Simulation summary

* Nb<sub>4</sub>N<sub>3</sub> [I4/mmm], magnesium diffusing interstitially: optB86b-vdW on r²SCAN geometries (remark: not checked against measurements) migration barrier (within the (001) plane) 2.50 eV, migration barrier (in all three dimensions) 3.24 eV, solution energy at the highest saddle (against bulk Mg) 9.08 eV
* (110) facet of CuCl, top Cu atom (originally bonded to 3 Cl) carrying 1 dmpe (dmpe = 1,2-bis(dimethylphosphino)ethane), simulation cell with a 1.60 nm² cross-section parallel to the surface: r²SCAN+rVV10 (remark: the whole slab distorted, so it may not be the real surface) Bader charge of the Cu atom 0.51 e, total Bader charge of the ligands 0.44 e, outward displacement of the Cu atom 0.84 Å, length of the Cu atom's shortest bond to the surface 2.34 Å, number of the Cu atom's remaining bonds to the surface 3
* ZB GaAs, silver-for-gallium substitution, charge -1, spin 1/2, about C1 symmetry, nucleus: As with 4 Ga at 2.45 to 2.47 Å, 3.95 Å from the atom with the most spin: DD-PBE0 on HSE06 geometries (remark: sensitive to the k-mesh; rough, as it's sensitive to the k-mesh) quadrupole coupling eQVzz/h of ⁷⁵As -6.48 MHz
* IrSi [Pnma], platinum-for-silicon substitution, Δμ<sub>i</sub> ≤ 0 and vacancy E<sub>f</sub> ≥ 0 as the only bounds on the rich limits, no limits from other compounds: optB86b-vdW on r²SCAN geometries (remark: not checked against measurements) solution energy (Ir-rich, Pt from bulk Pt) 1.53 eV, solution energy (Si-rich, Pt from bulk Pt) 2.83 eV